Li₄V₅O₁₀ in P1; HSE06; computed least direct gap: 2.23 eV
C₁₇H₁₂Cl₂FeO in P1̄; r2SCAN+rVV10; computed least direct gap: 1.95 eV
BaYAuTe3 in Pnma; HSE06; computed least direct gap: 1.18 eV; computed band gap with spin-orbit coupling: 0.98 eV; computed least direct gap with spin-orbit coupling: 0.98 eV
Cs₂NaPu₃O₁₂ in R3̄m; r2SCAN; computed least direct gap: 1.19 eV; computed band gap with spin-orbit coupling: 0.87 eV
CsK2Sr2Cl7 in C2/m; HSE06; computed least direct gap: 6.08 eV; computed band gap with spin-orbit coupling: 5.97 eV
NaTa3O8 in Ibam; HSE06; computed least direct gap: 4.44 eV; computed band gap with spin-orbit coupling: 4.26 eV; computed least direct gap with spin-orbit coupling: 4.43 eV
TlI-type AgCl in Cmcm; r2SCAN; computed least direct gap: 2.57 eV [expt.: AgCl (phase not stated): smallest direct gap 5.46 eV (4.2 K, exciton peak plus binding energy, optical absorption)]
ZrTe₃O₈ in Ia3̄; HSE06; computed least direct gap: 5.08 eV; computed band gap with spin-orbit coupling: 4.92 eV; computed least direct gap with spin-orbit coupling: 4.92 eV
Bi₂TiO₅ in Cmc2₁; GW (G₀W₀@r2SCAN); computed least direct gap: 4.27 eV; quasiparticle weight at valence top: 0.76; quasiparticle weight at conduction bottom: 0.80; computed band gap with spin-orbit coupling: 4.06 eV; computed least direct gap with spin-orbit coupling: 4.06 eV
Nd₂TeS₂ in P3̄m1; GW (G₀W₀@r2SCAN) (remark: 4f levels left out); computed least direct gap: 3.34 eV; quasiparticle weight at valence top: 0.78; quasiparticle weight at conduction bottom: 0.80; computed band gap with spin-orbit coupling: 2.82 eV; computed least direct gap with spin-orbit coupling: 3.23 eV
CdInBr₃ in Pnma; HSE06; computed least direct gap: 2.91 eV; computed band gap with spin-orbit coupling: 2.64 eV
Mg₂In₃VS₈ in R3̄m; r2SCAN; computed least direct gap: 0.64 eV